Computed values

| Crystal | Symmetry | Case | Functional | Result |
|---|---|---|---|---|
| PbTi3O7 | P21/m | Sb_Ti defect (site 3 of 3), 1 in 12 | SevenNet-l3i5+D3(BJ) (machine-learned potential) | energy of substitution 5.7 eV |
| V6WMo | Amm2 | Mn_Mo defect, 1 in 4 | PET-OMat-S (machine-learned potential) | energy of substitution -0.2 eV |
| V2Fe | P-3m1 | (11-20) face, 8.1 Å film | r2SCAN+rVV10 | surface energy σ 3.4 J/m^2 |
| Sr2Rh | Fm-3m | (110) face, 10.2 Å film | DFT (PBEsol) | density of states N(E) averaged over approximately E_F ± 0.2 eV 0.867 states/eV per atom |